Simulation summary

Task: estimate the r2SCAN+D3(BJ) result for ZnSiN$_2$ (zinc silicon nitride) (P-6m2, #187).
Answer: volume 11.4 Å³/atom